When TaWMoC2 (space group R3m) is calculated with DFT-r2SCAN, the volume is 12.0 Å³/atom.

When Si7Ge (space group P-43m) is calculated with DFT-PBEsol, the volume is 20.3 Å³/atom.

When ScInN2 (space group P3m1) (+2.4% biaxial strain in the (0001) plane) is calculated with DFT-PBEsol, the volume is 14.8 Å³/atom.

When vacancy-ordered double perovskite Rb2SnBr6 (space group Fm-3m) is calculated with DFT-PBEsol, the volume is 33.3 Å³/atom.